DFT results

r2SCAN on HSE06 geometries gives substitutional Ni on the Ga site in wurtzite GaN (charge -1, spin 1, about C1 symmetry, nucleus: Ga with 4 N at 1.91 to 1.96 Å, 3.13 Å from the atom with the most spin) (remark: the isotropic part lacks core polarization; in a test radical the isotropic part was over 25% off the all-electron value) a ⁶⁹Ga isotropic hyperfine coupling of 11.8 MHz and an anisotropic part (A∥ − a_iso)/2 of the ⁶⁹Ga hyperfine interaction of 1.06 MHz.
RPBE//r2SCAN+rVV10 gives Si2Cl6 adsorbed on W (110), bare (in-plane cell area 1.13 nm²) (remark: not checked against measurements; a lower, reacted state exists) an energy change on adsorption of the intact molecule (negative if bound) of 1.11 eV.
r²SCAN gives substitutional O on the P site in zinc-blende BP [F4̄3m, cubic] (net charge -1, off-centre O in the optimised geometry) a d(O–B) for the 2 closest B neighboring O or its starting site of 1.47 Å, an O–B stretching force constant for the 2 nearest B atoms among the neighbors of O and of its initial site of 11.9 eV/Å², an O···B contact distance for the 3rd to 4th closest of the B atoms adjacent to O or to its site before relaxation of 2.56 Å and an O–B stretching force constant for the 3rd to 4th nearest B among the neighbors of O and of its initial site of -0.3 eV/Å².
rev-vdW-DF2 predicts that MoHCp2 adsorbed on Mo/Si-terminated tetragonal MoSi2(110) has a molybdenum–hydrogen bond length in the adsorbate of 1.82 Å.
ωB97M-V//ωB97X-D3(BJ) predicts that gaseous Mo(O2CH)2 (name: bis(formato)molybdenum) (remark: a ground state's spin is unsure) has a change in anion energy upon optimization from the neutral structure (anion rearranges) of -0.11 eV.
r2SCAN-D4//ωB97X-D3(BJ) predicts that the gas-phase dissociative ionization e⁻ + Ta(NEt)F3 → Ta(NEt)F2⁺ + F + 2 e⁻ (remark: not checked against measurements) has a thermochemical onset at 0 K of 14.41 eV.
RPBE//rev-vdW-DF2 predicts that Co(PF₃)₃(ads) on CoSi₂(110) with Co/Si termination (remark: the same calculation in rev-vdW-DF2 missed its lab check) has an energy of formation from Co(s), HF(g), PH₃(g) and H₂(g) of -4.83 eV.
rev-vdW-DF2 predicts that Cl substituting for S in free-standing monolayer 2H-WS₂ (remark: a lower bound, as the guest's own compounds aren't counted; not checked against measurements) has a defect formation energy in the neutral charge state, W-rich limit, Cl₂ gas as the Cl reservoir of 0.30 eV and a defect formation energy in the neutral charge state, S-rich limit, Cl₂ gas as the Cl reservoir of 1.55 eV.
ωB97X-D3(BJ) gives gaseous InEt3 (name: triethylindium) an In–C interatomic distance (central atom to ligand) of 2.160 Å and a ∠C–In–C of 120 deg.
r2SCAN ΔSCF on r2SCAN+rVV10 geometries gives a surface Ti atom (bonded to 7 Si, and to O and C of the adsorbate; 0.1 Å above the adsorbate-free surface's top heavy atom) beside intact adsorbed CoCp(CO)2 on bare C54-TiSi2(001) (coverage 0.64 per nm²) (remark: its lab check passed, but had no case like this; the thin slab distorts; the surface is metastable, as it has a lower form; at best metastable, as a reacted form is lower; a bond of the surface opens) a Ti 2p3/2 chemical shift referenced to the substrate's own Ti 2p3/2 line of 0.68 eV, a ΔBE_initial(Ti 2p3/2) vs. substrate peak of 0.92 eV and a Ti 2p3/2 XPS shift due to final-state effects, measured from the substrate's own peak of -0.24 eV.
ωB97M-V/SMD//B3LYP-D4 with no outer waters predicts that the [MoOF(OH)₃]⁻ anion in water (distorted square pyramidal, doublet) has a highest occupied molecular orbital (HOMO) energy of -8.521 eV, a LUMO energy (may be a diffuse state) of 0.604 eV, a ΔG_solv (implicit solvent) of -264.5 kJ/mol and a dipole moment in the center-of-mass frame of 2.69 D.
PBEsol + transition-state theory with r2SCAN vibrations gives Zr₃Al [Pm3̄m, cubic] (ideal stoichiometry) (remark: the same calculation in r2SCAN missed its lab check on diffusion in compounds; leaves out a mechanism that could be faster; a lower path may exist) a -d ln D/d(1/kBT) at 300 °C, D being the net-transport (not tracer) diffusivity of Zr of 3.19 eV, a lg D of Zr at 100 °C, mass-transport diffusivity rather than tracer diffusivity, D in cm² s⁻¹ of -43.6, a lg D of Zr at 300 °C, mass-transport diffusivity rather than tracer diffusivity, D in cm² s⁻¹ of -28.6 and a lg D of Zr at 400 °C, mass-transport diffusivity rather than tracer diffusivity, D in cm² s⁻¹ of -24.4.
r²SCAN predicts that the 14 O atoms (those within 4 Å of the defect) at interstitial H (charge -1; as H on metal; nearest metals Ga at 1.7 Å, In at 2.0 Å, Ga at 2.7 Å, In at 3.3 Å and In at 3.3 Å) in indium gallium oxide (amorphous, 1 In per 1 Ga) (remark: not checked against measurements; a learned potential made the glass; usually not the lowest form at this charge; without the cell's charged background, about 0.2 eV higher per unit of positive charge) has a mean O 1s binding energy shift in the initial-state approximation, relative to the same atoms without the defect of -0.19 eV.
harmonic transition-state theory on RPBE//rev-vdW-DF2 gives the reaction Al(Me-amd)I* → AlI* + Me-amd* on Al/Co-terminated CoAl(110) (Me-amd: N,N'-dimethylacetamidinate) (remark: a bond is so stretched that an adsorbate may be little more than its pieces; the barrier may be far too high, as the path may not begin at the reactant's lowest pose) a log10 of the forward rate coefficient in s⁻¹ at 200 °C of -4.8, a log10 of the forward rate coefficient in s⁻¹ at 300 °C of -2.2 and a log10 of the forward rate coefficient in s⁻¹ at 400 °C of -0.4.
ωB97X-D3(BJ) gives gaseous RhI(CO)2⁺ (doublet, cation of: dicarbonyliodorhodium) a minimum Hirshfeld spin population on a single CO ligand of -0.01 and a max Hirshfeld ρ_spin on one CO ligand of 0.03.
LAK on r2SCAN geometries gives an In atom (neighbours O at 2.07, 2.08, 2.12 and 2.25 Å; nearest metal Ga at 2.96 Å; 2.14 Å from the defect) with the most spin in its sphere at an O vacancy (charge +1; the missing O was bonded to 2 In and 1 Ga; nearest metals Ga at 1.8 Å, In at 2.1 Å, In at 2.4 Å, In at 2.8 Å and Ga at 3.4 Å) in amorphous InGaZnO_x (In/Ga/Zn molar ratio 2/1/1) (remark: a learned potential made the glass; this form is never the stable one in HSE06) an integrated s spin density within the atom's PAW sphere of 0.068 electrons, a p-orbital spin population in the atom's PAW sphere of 0.072 electrons and a spin-up minus spin-down d occupation in the atom's PAW sphere of 0.008 electrons.